Simulation summary

Crystal & Symmetry & System & Functional & Remark & Result \\
\hline
TiSi3C4 & P3m1 & +0.8% uniaxial strain along [1-100] & GFN1-xTB (tight binding) & - & E_strain 0.663 meV per atom; axial stress under uniaxial loading (tensile positive) 2.357 GPa \\
CdSiN2 & I-42d & +2.4% biaxial strain in the (001) plane, other dimensions held & optB88-vdW & - & E_strain 16.22 meV per atom; direction-averaged in-plane stress σip (positive for tension) 8.457 GPa \\
Al4NP3 & Amm2 & +0.75% biaxial strain in the (001) plane & GFN1-xTB (tight binding) & - & E_strain 0.680 meV per atom; direction-averaged in-plane stress σip (positive for tension) 0.745 GPa \\
Sb2Se2Te & R3m & +2.4% uniaxial strain along [1-100] & SevenNet-l3i5+D3(BJ) (machine-learned potential) & - & E_strain 1.709 meV per atom; axial stress under uniaxial loading (tensile positive) 0.834 GPa \\
PbCd3Se3Te & Pmm2 & -3% biaxial strain in the (010) plane & MACE-MPA-0+D3(BJ) (machine-learned potential) & - & E_strain 5.814 meV per atom; direction-averaged in-plane stress σip (positive for tension) -0.880 GPa \\
manganese iron silicide (MnFe2Si) & Fm-3m & +1.6% biaxial strain in the (110) plane & r2SCAN & doubtful & E_strain 36.54 meV per atom; direction-averaged in-plane stress σip (positive for tension) 1.943 GPa \\
Sn2GeSi & Pmm2 & -2.25% uniaxial strain along [010] & GFN1-xTB (tight binding) & - & E_strain 2.799 meV per atom; axial stress under uniaxial loading (tensile positive) -1.452 GPa \\
spinel magnesium orthosilicate & - & -3.6% biaxial strain in the (001) plane, other dimensions held & MACE-MPA-0+D3(BJ) (machine-learned potential) & - & E_strain 36.63 meV per atom; direction-averaged in-plane stress σip (positive for tension) -18.95 GPa \\